Pb2HfS4 (Pbam) by r²SCAN+rVV10 → formation energy -1.14 eV/atom
rhombohedral NiPt2Al4 (R-3m, #166) by r²SCAN → formation energy -0.95 eV/atom
tetragonal Ni9Zn2Al (P4/mmm, #123) by r²SCAN → formation energy -0.21 eV/atom
Ac3CuAl2O9 (P-3m1) by r²SCAN → formation energy -3.12 eV/atom
rhombohedral Fr4HgBi2 (R-3m, #166) by r²SCAN+rVV10 → formation energy -0.48 eV/atom
rhombohedral Mg16Al12Ge (R3m, #160) by r²SCAN → formation energy 0.00 eV/atom
monoclinic C9H6F3NOS (P2_1, #4) by r²SCAN+rVV10 → formation energy -0.43 eV/atom
cubic Fr2PaI6 (Fm-3m, #225) by r²SCAN+rVV10 → formation energy -1.50 eV/atom
rhombohedral La2CF (R-3m, #166) by r²SCAN → formation energy -1.67 eV/atom
cubic Fe5Co24 (I-43m, #217) by r²SCAN → formation energy -0.01 eV/atom
orthorhombic ZrCrSi2 (Pbam, #55) by r²SCAN → formation energy -0.57 eV/atom
tetragonal YRuRhB2 (I-4m2, #119) by r²SCAN → formation energy -0.68 eV/atom
monoclinic RbAuI2Cl2 (P2_1/c, #14) by r²SCAN+rVV10 → formation energy -0.85 eV/atom
Y5Ga2 (C2/c) by r²SCAN → formation energy -0.44 eV/atom
cubic LiPd7 (Fm-3m, #225) by r²SCAN → formation energy -0.16 eV/atom
monoclinic MgRh5 (Cm, #8) by r²SCAN → formation energy -0.12 eV/atom
tetragonal LaNiAsN (P4/nmm, #129) by r²SCAN → formation energy -1.02 eV/atom
tetragonal Rb3NiO2 (P4_2/mnm, #136) by r²SCAN+rVV10 → formation energy -1.15 eV/atom
tetragonal URhPO (P4/nmm, #129) by r²SCAN → formation energy -2.04 eV/atom
tetragonal La2Cu4ZnSi3 (P-4m2, #115) by r²SCAN → formation energy -0.52 eV/atom
Ni2RhTe4 (Imma) by r²SCAN → formation energy -0.32 eV/atom
monoclinic LiVF4 (P2/c, #13) by r²SCAN+U → formation energy -3.20 eV/atom
TaTl3Po4 (I-43m) by r²SCAN+rVV10 → formation energy -0.15 eV/atom
monoclinic CsRbSiO2S (C2/m, #12) by r²SCAN+rVV10 → formation energy -2.14 eV/atom
Er3Ru4Ge13 (Pm-3n) by r²SCAN → formation energy -0.42 eV/atom
rhombohedral Cs2Pb(TeO3)2 (R-3m, #166) by r²SCAN → formation energy -1.42 eV/atom
Sr2RhCu3Sn4 (P-4m2) by r²SCAN → formation energy -0.42 eV/atom
cubic Sc4IrAg (F-43m, #216) by r²SCAN → formation energy -0.53 eV/atom
tetragonal Mg4Pd15Zn (P4/mmm, #123) by r²SCAN → formation energy -0.43 eV/atom
triclinic Zn2OsCl8 (P-1, #2) by r²SCAN+rVV10 → formation energy -1.06 eV/atom
tetragonal Ba4Pd2Pt (I-42d, #122) by r²SCAN → formation energy -0.61 eV/atom
monoclinic Li4BiMnO6 (C2, #5) by r²SCAN+U → formation energy -1.87 eV/atom